Simulation summary

the study of a defect in DD-RSH-CAM (on r2SCAN's structures) run on Ga2N4SnZn [#31], N vacancy (V_N) finished: distance of the anion vacancy's deepest level from a band edge, by DD-RSH-CAM = 0.32 eV
a hydrogen-like model (on r2SCAN+rVV10's band mass) run on GaN4SbZn2 [#33], N vacancy (V_N) (remark: a hydrogen-like estimate) finished: distance of the anion vacancy's deepest level from a band edge, by DD-RSH-CAM = 0.02 eV, defect's donor level by DD-RSH-CAM, below the conduction-band bottom = 0.02 eV
the study of a defect in DD-RSH-CAM (with r2SCAN+rVV10's lattice and size correction) run on Al2CdN4Sn [#7], N vacancy (V_N) finished: distance of the anion vacancy's deepest level from a band edge, by DD-RSH-CAM = 0.77 eV
the study of a defect in DD-RSH-CAM (with r2SCAN's lattice and size correction) run on KMg4P3 [#166], P vacancy (V_P) finished: distance of the anion vacancy's deepest level from a band edge, by DD-RSH-CAM = 0.67 eV